Simulation summary

| compound | case | method | remark | result |
|---|---|---|---|---|
| amorphous SiO2 film surface with an areal OH density of 4.1/nm² | reaction O-H* + MoO2Cl2 → O-MoO2Cl* + HCl at a full inhibitor layer of ethanol (bound by EtOH + OH* → C2H5O* + H2O; 3.4 per nm²), in-plane cell area 1.45 nm², pressure of the gas 10 Pa | transition-state theory on ωB97M-V//r2SCAN+rVV10 | not checked against measurements; one patch of a glass that a learned potential made; the slab has a lower form; with estimated vibrations | lg(r_net / s⁻¹) per site, competing pathways excluded, T = 250 °C -7.0; lg(r_net / s⁻¹) per site, competing pathways excluded, T = 400 °C -5.7; lg(r_net / s⁻¹) per site, competing pathways excluded, T = 550 °C -4.8 |
| amorphous Si3N4 with 4.3 NH2 and 4.3 NH per nm² | reaction [C2H3O2]* + RuCp2 → C5H5* + [C2H3O2]Ru(C5H5) (RuCp2 = bis(cyclopentadienyl)ruthenium) at a full inhibitor layer of acetic acid (bound by AcOH + NH2* → C2H3O2* + NH3; 4.3 per nm²), less one molecule per cell,, 1.16 nm² cell, gas at 10 Pa | transition-state theory on optB88-vdW//r2SCAN+rVV10 | not checked against measurements; from a constrained structure, not a true saddle; its edge-sharing tetrahedra may be unusually reactive; one patch of a glass that a learned potential made; the final products' energy is unknown; the slab has a lower form; with estimated vibrations | lg(r_net / s⁻¹) per site, competing pathways excluded, T = 150 °C -45.4; lg(r_net / s⁻¹) per site, competing pathways excluded, T = 250 °C -36.9; lg(r_net / s⁻¹) per site, competing pathways excluded, T = 350 °C -31.0 |
| clean Ru(0001) | reaction Ru(tmm)(CO)3 → C7H5O3Ru* + H* (by C-H scission; Ru(tmm)(CO)3 = tricarbonyl(trimethylenemethane)ruthenium) at a full inhibitor layer of 2,2,6,6-tetramethyl-3,5-heptanedione (enol) (bound by Hthd → C11H19O2* + ½ H2; 1.9 per nm²), in-plane cell area 1.57 nm², pressure of the gas 10 Pa | transition-state theory on rev-vdW-DF2//r2SCAN+rVV10 | not checked against measurements; an unconfirmed saddle; assumes that the H is carried off; the inhibitors move aside, over an unknown barrier; the top may be a constrained point on the way into the layer; with estimated vibrations | lg(r_net / s⁻¹) per site, competing pathways excluded, T = 150 °C -24.4; lg(r_net / s⁻¹) per site, competing pathways excluded, T = 250 °C -20.0; lg(r_net / s⁻¹) per site, competing pathways excluded, T = 350 °C -17.0 |
| amorphous Al2O3 film surface with an areal OH density of 7.2/nm² | reaction O-H* + Ru(tmm)(CO)3 → O-Ru(CO)3(tmm·H)* (Ru(tmm)(CO)3 = tricarbonyl(trimethylenemethane)ruthenium) at a full inhibitor layer of butylphosphonic acid (bound by BuPO3H2 + OH* → PC4H10O3* + H2O; 5.4 per nm²), in-plane cell area 1.11 nm², pressure of the gas 10 Pa | transition-state theory on optB88-vdW//r2SCAN+rVV10 | not checked against measurements; a structure isn't fully relaxed; from a constrained structure, not a true saddle; one patch of a glass that a learned potential made; the final products' energy is unknown; the reference layer relaxed to a lower form; the slab has a lower form; with estimated vibrations | lg(r_net / s⁻¹) per site, competing pathways excluded, T = 150 °C -158.9; lg(r_net / s⁻¹) per site, competing pathways excluded, T = 250 °C -128.8; lg(r_net / s⁻¹) per site, competing pathways excluded, T = 350 °C -108.4 |